Compound; Symmetry; Functional; Static dielectric constant
Sr6Co5O15; C2; r2SCAN+U and HSE06; 21